Computed values

With PET-OMat-S (machine-learned potential), we obtain for NiAg [P-6m2, hexagonal] a bulk modulus K of 130 GPa.